Calculated properties

Q: What does vdW-DF3-opt1 give for trigonal Ag1 Bi1 F6 Hg1 [#143]?
A: The effective mass of electrons is 2.15 m_0.

Q: What does SG4 give for tetragonal ordered BeSn0.5Si0.5P2 [#82]?
A: The effective mass of electrons is 0.32 m_0.

Q: What does r2SCAN+rVV10 give for monoclinic Au1 Cs1 O2 [#12] (remark: doubtful: it relaxed to a cell whose proportions differ from the given one's by over 8%)?
A: The effective mass of electrons is 1.28 m_0.

Q: What does PBEsol give for orthorhombic ordered Ga0.6Al0.4As0.2P0.8 [#44] (remark: doubtful)?
A: The effective mass of electrons is 0.35 m_0.

Q: What does r2SCAN+SOC give for rhombohedral La1 Se2 Tl1 [#166]?
A: The effective mass of electrons is 1.15 m_0.

Q: What does r2SCAN+D3(BJ) give for rhombohedral ordered In1.5Ga0.5Ge2O7 [#166]?
A: The effective mass of electrons is 0.23 m_0.

Q: What does HISS give for monoclinic ordered ZnYCuAs1.5P0.5 [#8] (remark: doubtful)?
A: The effective mass of electrons is 0.37 m_0.

Q: What does PBEsol give for orthorhombic Ge1 N1 O2 Y1 [#74]?
A: The effective mass of electrons is 0.74 m_0.

Q: What does optPBE-vdW give for rhombohedral H1 K1 Se1 [#160]?
A: The effective mass of electrons is 0.34 m_0.

Task: estimate the r2SCAN+SOC result for Hg2GeTe4 [I-4] (remark: doubtful: the gap is so narrow that the bands may be inverted).
Answer: effective mass of electrons 0.04 m_0

Q: What does TASK give for trigonal Ba3 O2 S1 [#164]?
A: The effective mass of electrons is 0.49 m_0.

Q: What does LDA give for monoclinic I6 Mg2 Pb1 [#12]?
A: The effective mass of electrons is 0.44 m_0.

Q: What does mTASK give for monoclinic Al3 As1 B1 P3 [#6] (remark: doubtful)?
A: The effective mass of electrons is 0.31 m_0.

Task: estimate the TASK result for rhombohedral ordered CsTa0.5Nb0.5O3 [#160].
Answer: effective mass of electrons 1.56 m_0

Q: What does r2SCAN give for LiBiTe2 [R-3m]?
A: The effective mass of electrons is 0.19 m_0.

Task: estimate the WC result for K2MgCdAs2 [P-4m2].
Answer: effective mass of electrons 0.09 m_0

Task: estimate the MS2 result for KRbNa2S2 [P4mm].
Answer: effective mass of electrons 0.32 m_0

Q: What does r2SCAN+D4 give for monoclinic Ag2 Na2 S4 Th1 [#12]?
A: The effective mass of electrons is 0.35 m_0.

Task: estimate the PBEsol result for tetragonal Br4 I2 K2 Li1 Sc1 [#87] (remark: doubtful).
Answer: effective mass of electrons 2.21 m_0

Task: estimate the PBEsol result for rhombohedral B2 Li2 O6 Zr1 [#166].
Answer: effective mass of electrons 0.77 m_0

Q: What does r2SCAN give for monoclinic Cd3 Ga3 S2 Sb3 Se1 [#8]?
A: The effective mass of electrons is 0.08 m_0.

Q: What does HLE17 give for monoclinic ordered Zn0.5Hg0.5Se0.5S0.25Te0.25 [#6]?
A: The effective mass of electrons is 0.09 m_0.

Q: What does HSE06 give for monoclinic Cl2 F4 Hf1 K2 [#12]?
A: The effective mass of electrons is 2.89 m_0.

Q: What does PBEsol give for trigonal Ba1 O6 Ti1 W1 [#149] (remark: doubtful)?
A: The effective mass of electrons is 2.55 m_0.